Calculated properties

Task: estimate the r2SCAN+rVV10 result for monoclinic barium calcium yttrium telluride Ba2CaYTe4 [P2/m].
Answer: number of 5p electrons per barium atom in filled states 6.0, mean energy of the filled barium 5p states measured from the Fermi level -14.76 eV, number of 4d electrons per yttrium atom in filled states 2.0, number of 5s electrons per tellurium atom in filled states 1.8, mean energy of the filled tellurium 5s states measured from the Fermi level -12.01 eV and number of 5p electrons per tellurium atom in filled states 5.2

Q: What does r²SCAN give for tetragonal intermetallic VRuRh2 [P4/mmm]?
A: The number of 3d electrons per vanadium atom in filled states is 3.8, the mean energy of the filled vanadium 3d states measured from the Fermi level is -2.24 eV, the number of 4d electrons per ruthenium atom in filled states is 7.2, the mean energy of the filled ruthenium 4d states measured from the Fermi level is -2.78 eV, the number of 4d electrons per rhodium atom in filled states is 8.2 and the mean energy of the filled rhodium 4d states measured from the Fermi level is -3.21 eV.

Q: What does r²SCAN give for orthorhombic intermetallic MnPt2Al8 [Immm]?
A: The number of 3d electrons per manganese atom in filled states is 5.9, the mean energy of the filled manganese 3d states measured from the Fermi level is -2.71 eV, the number of 5d electrons per platinum atom in filled states is 9.0, the mean energy of the filled platinum 5d states measured from the Fermi level is -5.17 eV, the number of 3p electrons per aluminum atom in filled states is 2.2 and the mean energy of the filled aluminum 3p states measured from the Fermi level is -4.83 eV.

Q: What does r²SCAN give for rhombohedral scandium platinum boride Sc2Pt6B [R-3m]?
A: The number of 3d electrons per scandium atom in filled states is 1.7, the mean energy of the filled scandium 3d states measured from the Fermi level is -3.83 eV, the number of 5d electrons per platinum atom in filled states is 9.0, the mean energy of the filled platinum 5d states measured from the Fermi level is -4.17 eV, the number of 2p electrons per boron atom in filled states is 2.6 and the mean energy of the filled boron 2p states measured from the Fermi level is -6.16 eV.

Q: What does r2SCAN+rVV10 give for monoclinic rubidium antimonide RbSb2 [C2/m]?
A: The number of 4p electrons per rubidium atom in filled states is 6.0, the centre of gravity of the occupied Rb 4p states with respect to the top of the valence band is -12.32 eV, the number of 5s electrons per antimony atom in filled states is 1.7, the centre of gravity of the occupied Sb 5s states with respect to the top of the valence band is -9.19 eV, the number of 5p electrons per antimony atom in filled states is 3.5 and the centre of gravity of the occupied Sb 5p states with respect to the top of the valence band is -2.57 eV.

Q: What does r2SCAN+rVV10 give for orthorhombic KCs2GeBr5 [Cmc21]?
A: The number of 5p electrons per cesium atom in filled states is 6.0, the centre of gravity of the occupied Cs 5p states with respect to the top of the valence band is -7.55 eV, the number of 3p electrons per potassium atom in filled states is 6.0, the centre of gravity of the occupied K 3p states with respect to the top of the valence band is -13.06 eV, the number of 4s electrons per germanium atom in filled states is 1.9 and the centre of gravity of the occupied Ge 4s states with respect to the top of the valence band is -6.51 eV.

Task: estimate the r²SCAN result for orthorhombic potassium titanium tin oxide K2TiSnO4 [Pmmn].
Answer: number of 5p electrons per tin atom in filled states 1.2, centre of gravity of the occupied Sn 5p states with respect to the top of the valence band -2.96 eV, number of 2p electrons per oxygen atom in filled states 5.0 and centre of gravity of the occupied O 2p states with respect to the top of the valence band -2.72 eV

Q: What does r²SCAN give for tetragonal intermetallic Y2Rh4ZnGa3 [P-4m2]?
A: The number of 4s electrons per gallium atom in filled states is 1.2, the mean energy of the filled gallium 4s states measured from the Fermi level is -7.07 eV, the number of 4p electrons per gallium atom in filled states is 2.2 and the mean energy of the filled gallium 4p states measured from the Fermi level is -3.09 eV.

Task: estimate the r²SCAN result for tetragonal intermetallic HfPt12In3 [P4/mmm].
Answer: number of 5d electrons per hafnium atom in filled states 2.9, mean energy of the filled hafnium 5d states measured from the Fermi level -3.76 eV, number of 5d electrons per platinum atom in filled states 9.0, mean energy of the filled platinum 5d states measured from the Fermi level -3.24 eV, number of 5s electrons per indium atom in filled states 1.2 and mean energy of the filled indium 5s states measured from the Fermi level -6.29 eV

Q: What does r²SCAN give for KPbRhO4 [Imma]?
A: The number of 4d electrons per rhodium atom in filled states is 7.1, the centre of gravity of the occupied Rh 4d states with respect to the top of the valence band is -2.45 eV, the number of 2p electrons per oxygen atom in filled states is 4.9 and the centre of gravity of the occupied O 2p states with respect to the top of the valence band is -3.32 eV.

Q: What does r²SCAN give for trigonal ZnCm6Si2S14 [P3]?
A: The number of 3p electrons per sulfur atom in filled states is 4.7 and the centre of gravity of the occupied S 3p states with respect to the top of the valence band is -2.21 eV.

Q: What does r2SCAN+rVV10 give for orthorhombic nickel vanadium selenide NiVSe3 [Ama2]?
A: The number of 3d electrons per nickel atom in filled states is 8.7, the mean energy of the filled nickel 3d states measured from the Fermi level is -2.19 eV, the number of 3d electrons per vanadium atom in filled states is 3.9, the mean energy of the filled vanadium 3d states measured from the Fermi level is -2.29 eV, the number of 4p electrons per selenium atom in filled states is 4.4 and the mean energy of the filled selenium 4p states measured from the Fermi level is -3.43 eV.